Simulation summary

r2SCAN+D3(BJ) gives CH8N4O4S (P-1) (remark: doubtful) a hole effective mass m_h* harmonically averaged over directions of 4.939 m0. MS0 predicts that MgSc2HfO6 (R3, rhombohedral) (remark: doubtful) has a hole effective mass m_h* harmonically averaged over directions of 2.798 m0. DFT (LDA) predicts that SbInF6 (R-3) (remark: doubtful: it relaxed to a cell whose proportions differ from the given one's by over 8%) has a hole effective mass m_h* harmonically averaged over directions of 2.012 m0, a G_H of 15.55 GPa, a Hill-averaged Young's modulus of 43.08 GPa, an elastic stiffness constant C11 of 79.63 GPa, an elastic stiffness constant C12 of 51.91 GPa and an elastic stiffness constant C13 of 55.51 GPa. GLLB-SC gives BaTiS4 (C2/c, monoclinic) (remark: doubtful) a hole effective mass m_h* harmonically averaged over directions of 1.250 m0. rVV10 gives C5H10N2Se2 (C2/c, monoclinic) a hole effective mass m_h* harmonically averaged over directions of 2.218 m0, a G_H of 5.31 GPa, a Hill-averaged Young's modulus of 14.22 GPa and a Voigt-Reuss-Hill Poisson ratio ν_VRH of 0.339. DFT-PBEsol predicts that CsLiZrF6 (P312, trigonal) (ε_biax = +3% in the (0001) plane, all other strains zero) has a hole effective mass m_h* harmonically averaged over directions of 2.953 m0, an E(ε) − E(0) of 5.558 meV/atom and a mean in-plane stress σ_∥ (positive = tensile) of 1.519 GPa. DFT (r2SCAN) gives La2Sn2O7 (Fd-3m, cubic) (uniaxial strain ∥ [001]: -2%) a hole effective mass m_h* harmonically averaged over directions of 0.988 m0, an E(ε) − E(0) of 3.608 meV/atom and a tension-positive uniaxial stress of -4.086 GPa. DFT (r2SCAN) predicts that Ba4SnGe3O12 (P1) has a hole effective mass m_h* harmonically averaged over directions of 3.019 m0. DFT (LDA) predicts that C7H6N4O (P-1) has a hole effective mass m_h* harmonically averaged over directions of 4.239 m0. WC gives Ta2O5 (C2/m, monoclinic) (ε_biax = -2.25% in the (010) plane, all other strains zero) a hole effective mass m_h* harmonically averaged over directions of 1.221 m0. HISS predicts that C4H10 (P21/c, monoclinic) (pressure: 3 GPa) (remark: doubtful) has a hole effective mass m_h* harmonically averaged over directions of 4.786 m0. SCAN gives C4H8N2O3 (P21) a hole effective mass m_h* harmonically averaged over directions of 2.338 m0. SCAN+rVV10 gives Ag3HfF7 (Cm) (remark: doubtful) a hole effective mass m_h* harmonically averaged over directions of 6.282 m0. rVV10 predicts that C16H4I4N4 (P-1, triclinic) (pressure: 1.5 GPa) has a hole effective mass m_h* harmonically averaged over directions of 0.729 m0. TASK predicts that Se2S (P1, triclinic) (biaxially strained by -2.4% in the (001) plane) has a hole effective mass m_h* harmonically averaged over directions of 1.932 m0. hybrid DFT (HSE06) gives Cs6TeSO8F2 (F-43m) (+1.5% biaxial strain in the (111) plane) (remark: doubtful) a hole effective mass m_h* harmonically averaged over directions of 4.534 m0.